First-principles data

We ran optB88-vdW on rev-vdW-DF2 geometries on an ordered monolayer of the thiol C8H18S (R-SH → RS* + ½ H2, R = octyl) on uncoated beta-Mo₂N(001) (remark: this kind of calculation missed its lab check; r2SCAN+rVV10's magnetism here may be an artefact) and found that its packing density with the lowest energy per molecule (out of 3.69 and 5.54) is 3.69 molecules/nm².